We ran DFT (r2SCAN) on SnGe2O6 (C2/c) and found that its theoretical density is 5.00 g/cc, its energy relative to competing phases is 78 meV atom⁻¹ and its atomisation energy per atom is 4.88 eV per atom.